DFT results

Calculations on the (10-14) surface plane of rhombohedral LaPdAsO (R-3m) with RPBE yield a *CO adsorption energy ΔE from RPBE of -0.57 eV. With r2SCAN meta-GGA, we obtain for cubic MnNi3N (Pm-3m) a crystal density of 7.66 g cm⁻³, a cohesive energy of the solid of 4.54 eV per atom and a density of states at the Fermi level of 0.728 per eV per atom. Calculations on W2NiPt3 (P21/m) with r2SCAN meta-GGA yield a G of 132 GPa and a tensile modulus of 345 GPa. Calculations on the (1 1 0) surface plane of orthorhombic CaZnGeO4 (Pnma) with r2SCAN meta-GGA yield a surface energy per unit area of 1.13 J/m2. Calculations on a neutral N vacancy in monoclinic NaSr2CoN3 (P2_1/m) (N-rich) with r2SCAN meta-GGA yield a defect formation energy of 1.02 eV. Calculations on triclinic ordered Na0.5Li0.5La2CoO6 (P-1) with r2SCAN meta-GGA yield a bulk elastic modulus of 102 GPa. With r2SCAN meta-GGA, we obtain for BaCoGa6 (P4/mmm) a maximum magnetic moment on an individual atom of 1.43 Bohr magnetons, a μ_0M_s of 0.00 T and an abs(P(EF)) of 0.00 %. With r2SCAN+rVV10, we obtain for the (1 0 -2) surface plane of monoclinic Ra6AgS5 (P2_1/m) a workfunction of 2.00 eV. Calculations on orthorhombic ZnInSbO5 (Cmc2_1) with r2SCAN meta-GGA yield a crystal density of 6.03 g cm⁻³, an E_hull (compound itself excluded from the hull) of 74 meV/atom and a cohesive energy of the solid of 4.20 eV per atom. Calculations on monoclinic Tl2SiO5 (C2/c) with HSE06 hybrid DFT yield a calculated band gap of 1.65 eV. Calculations on Ti5N6H2 (R-3m) with r2SCAN meta-GGA yield a crystal density of 4.59 g cm⁻³, a cohesive energy of the solid of 5.90 eV per atom and a density of states at the Fermi level of 0.345 per eV per atom. With PBEsol, at the excited state's structure, we obtain for KGd(CO3)2 (C2/c) a depth of the Ce³⁺ 5d level below the conduction band minimum of 0.58 eV. Calculations on 4H-silicon carbide with r2SCAN+rVV10 yield a formation enthalpy of -0.32 eV per atom. Measurements on it find a formation enthalpy of -66.6 kJ/mol, or -0.345 eV/atom (4H). With r2SCAN+U+rVV10, we obtain for the (0 0 1) surface plane of tetragonal TiWO5 (P4/n) an ionization energy of 9.01 eV. Calculations on LiPt3 (Cmmm) with r2SCAN meta-GGA yield a crystal density of 17.07 g cm⁻³, an E_hull (compound itself excluded from the hull) of -45 meV/atom, a cohesive energy of the solid of 5.13 eV per atom and a density of states at the Fermi level of 0.62 per eV per atom. Calculations on rhombohedral Sc2ZrC2Bi2 (R3m) with r2SCAN+D4 yield a formation enthalpy of -0.65 eV per atom. With r2SCAN+rVV10, against HSE06's band edges, we obtain for a substitutional P impurity at the S site in tetragonal ordered Mg0.25Cd0.25Zn0.5S (I-4) an acceptor level above the VBM of 1.35 eV, an energy separation between the deepest defect level and the nearest band edge of 1.35 eV, a photon energy at the acceptor emission maximum of 1.48 eV and a classical barrier for nonradiative carrier capture of 1.27 eV. Calculations on orthorhombic BaZr6Sn (Cmcm) with r2SCAN meta-GGA yield an average volume per atom of 27.2 Å^3/atom. Calculations on Sr2BiI (R-3m) with HSE06 with spin-orbit coupling where it matters, at 300 K yield a hole density-of-states effective mass (HSE06) of 0.42 m0. With r2SCAN meta-GGA, we obtain for the (101) surface of NiPb (P4/nmm) (no spin) a surface energy per unit area of 0.25 J/m2. Calculations on the (111) surface of Fe2MnSi (Fm-3m) with r2SCAN meta-GGA yield a surface energy per unit area of 2.40 J/m2. With r2SCAN meta-GGA, we obtain for orthorhombic ScNi3 (Pmc2_1) a calculated band gap of 0.00 eV. With r2SCAN meta-GGA, we obtain for the (1 1 0) surface plane of cubic CaPd2Ga (Fm-3m) a workfunction of 3.10 eV. With HSE06 hybrid DFT, we obtain for Al2TeO6 (P321) an average volume per atom of 9.6 Å^3/atom. With r2SCAN meta-GGA, we obtain for tetragonal CsTe4 (I4/mmm) an average volume per atom of 38.7 Å^3/atom. Calculations on rhombohedral samarium nickelate (R-3) with r2SCAN+U yield a formation enthalpy of -2.46 eV per atom. Calculations on In2Cr3O12 (Pbcn) (element: O) with r2SCAN meta-GGA yield an energy to create one oxygen vacancy on a crystal facet of 2.60 eV. Calculations on monoclinic Na5Ta12N20 (C2/m) with r2SCAN meta-GGA yield a G of 107 GPa and a tensile modulus of 265 GPa. With r2SCAN, from the Fermi surface, we obtain for Co2TaGa (Fm-3m) a directionally averaged Drude plasma energy of 3.27 eV. Calculations on rhombohedral ordered CdSe0.2S0.8 (R3m) with HSE06+D3 yield a calculated band gap of 1.77 eV. Calculations on AsTe3 (P-1) with r2SCAN+rVV10 yield a magnetic moment per atom of 0.00 μB per atom. With G0W0 with spin-orbit coupling, we obtain for tetragonal Y3ZnPO3F2 (P4/nmm) a calculated band gap of 2.62 eV.